Calculated properties

1. monoclinic La$_{2}$GaSbTe$_{6}$ (space group Cm): rVV10 (remark: doubtful) conduction-band effective mass 0.39 m0
2. monoclinic Cd$_{4}$SnSiO$_{8}$ (space group P2/m): LAK (remark: doubtful) hole effective mass m$_{h}$* harmonically averaged over directions 4.979 m0